Simulation summary

- RbNa2Bi (space group Pmmn): PET-OMat-S (machine-learned potential) shear modulus (Hill average) 5.77 GPa, Young's modulus (Hill average) 14.54 GPa, Poisson's ratio (Hill average) 0.261, longitudinal speed of sound in a polycrystal 2.245 km/s, transverse speed of sound in a polycrystal 1.277 km/s, elastic Debye temperature 123.6 K
- OPRhY (space group P4/nmm, no. 129): MACE-MPA-0 (machine-learned potential) lowest optical phonon at the zone centre (negative if imaginary) 42.98 cm⁻¹
- Al<sub>3</sub>Zr<sub>2</sub> (space group Fdd2, no. 43), (100) facet, t<sub>film</sub> = 4.8 Å: PET-OMat-S (machine-learned potential) surface energy 1.68 J/m²
- Ag<sub>2</sub>Ga<sub>2</sub>O<sub>3</sub>S (space group C2, no. 5): SevenNet-l3i5 (machine-learned potential) shear modulus (Hill average) 18.03 GPa, Young's modulus (Hill average) 50.15 GPa, highest zone-centre vibration of the computed cell 663.3 cm⁻¹, Poisson's ratio (Hill average) 0.390, longitudinal speed of sound in a polycrystal 4.187 km/s, transverse speed of sound in a polycrystal 1.776 km/s
- K<sub>3</sub>S<sub>4</sub>W (space group I-43m, no. 217): PBEsol density of states within about 0.2 eV of the Fermi level 0.635 states/eV per atom, elastic constant C11 44.64 GPa, elastic constant C12 5.28 GPa, elastic constant C44 -3.22 GPa
- Cl<sub>6</sub>CsInK<sub>2</sub> (space group R3, no. 146), F atom occupying a Cl lattice site (site 1 of 2), 1-in-18 replacement: HSE06 mean distance from the doped site to its nearest neighbour 2.096 Å, change in volume per atom -0.741 %
- Mg2Eu, (10-10) film, about 11 Å thick, with Y for the outermost Eu: PBEsol mean distance to the nearest neighbour 3.164 Å, height between the outermost atoms 9.008 Å, distance from a replaced site to the nearest atom of the rest of the film 3.283 Å
- (110) AuCe2P2O surface (space group C2/m), film 3.9 angstroms in thickness: PBEsol work function 3.16 eV
- Al<sub>4</sub>CuNi<sub>2</sub> (space group I4/mmm, no. 139): PBEsol volume 13.4 Å³ per atom
- La4YSn3 (space group I4/mcm), (101) surface, 13.9 Å film: HISS work function 3.13 eV
- ordered In<sub>0.125</sub>Ga<sub>0.375</sub>Al<sub>0.5</sub>As (space group Pm, no. 6), neutral antisite As on the Ga sublattice (site 2 of 3), 32-atom supercell: r²SCAN mean outward shift of the defect site's first shell of neighbours 0.130 Å, largest shift of a host atom 0.504 Å
- AgMg<sub>2</sub>Y<sub>3</sub> (space group P4/mmm, no. 123), neutral Ag monovacancy, 24-atom supercell: HSE06 density of states within about 0.4 eV of the Fermi level 0.755 states/eV per atom
- Al<sub>3</sub>Cu<sub>2</sub>Rh (space group P4/mmm, no. 123), (101) facet, t<sub>film</sub> = 11.4 Å: MACE-MPA-0 (machine-learned potential) surface energy 1.44 J/m²
- N<sub>2</sub>TiV<sub>2</sub>W (space group Imm2, no. 44), (010) facet, t<sub>film</sub> = 8.4 Å: r²SCAN work function 3.82 eV
- GaInO<sub>4</sub>Zn (space group R3m, no. 160), Fe atom occupying an In lattice site, 1-in-4 replacement: PBEsol substitution energy 1.73 eV
- Nb<sub>13</sub>Ti<sub>3</sub> (space group Amm2, no. 38), Sn atom occupying a Nb lattice site (site 3 of 7), 1-in-26 replacement: r²SCAN+SOC (remark: doubtful: it includes the strain energy of another functional's geometry) substitution energy -0.79 eV
- IrO<sub>7</sub>Sc<sub>3</sub> (space group C222<sub>1</sub>, no. 20), neutral Sc self-interstitial, 44-atom supercell: r²SCAN (remark: not the ground state) net spin moment of the cell 5 μB, largest spin moment on one atom 0.785 μB
- Bi<sub>2</sub>UY (space group P4/mmm, no. 123): r²SCAN volume 33.0 Å³ per atom
- CuMgNiY (space group F-43m, no. 216), (110) facet, t<sub>film</sub> = 4.6 Å: r²SCAN+rVV10 work function 2.95 eV
- ordered GeS<sub>0.4</sub>Se<sub>0.2</sub>Te<sub>0.4</sub> (space group Cm, no. 8): MACE-MPA-0 (machine-learned potential) lowest optical phonon at the zone centre (negative if imaginary) 22.31 cm⁻¹
- Sc8Hf2Zr (space group P-1), (100) surface, 15.8 Å film: r²SCAN density of states within about 0.2 eV of the Fermi level 1.560 states/eV per atom
- AlBiNi<sub>2</sub>Ti<sub>2</sub> (space group I-42d, no. 122), (110) facet, t<sub>film</sub> = 10.3 Å: PBEsol calculated band gap 0.00 eV
- ordered Zr<sub>0.25</sub>Ti<sub>0.75</sub>Pd<sub>3</sub> (space group P-3m1, no. 164): r²SCAN+SOC calculated band gap 0.00 eV
- CuFrO<sub>2</sub> (space group Cmcm, no. 63), (100) facet, t<sub>film</sub> = 13.7 Å: r²SCAN+D4 electron affinity 2.71 eV
- Nb2Mo3 (space group P4/mmm), neutral Mo vacancy (site 4 of 4), 40-atom cell, Mo-rich: r²SCAN+rVV10 (remark: doubtful: it includes the strain energy of another functional's geometry) formation energy 3.36 eV
- Mg<sub>5</sub>Zr<sub>4</sub> (space group I4/mmm, no. 139): PBEsol lowest optical phonon at the zone centre (negative if imaginary) 109.5 cm⁻¹
- CuHg2BS4 (space group I-4): SCAN+rVV10 calculated smallest direct gap 0.365 eV
- CHfNbS (space group P-6m2, no. 187): PET-OMat-S (machine-learned potential) (remark: without LO-TO splitting) highest zone-center phonon 622 cm⁻¹
- HfPd2Cu (space group Pmmn), (100) surface, 6.8 Å film: r²SCAN surface energy 1.69 J/m²
- ordered Cd<sub>0.2</sub>Hg<sub>0.8</sub>Se<sub>0.8</sub>Te<sub>0.2</sub> (space group I-4m2, no. 119), (100) facet, t<sub>film</sub> = 8.8 Å: r²SCAN ionization energy 5.41 eV
- Au<sub>6</sub>CoMnPd (space group Cm, no. 8): r²SCAN bulk modulus 150 GPa
- B2 AuSc, (110) facet, t<sub>film</sub> = 4.7 Å: HSEsol work function 3.87 eV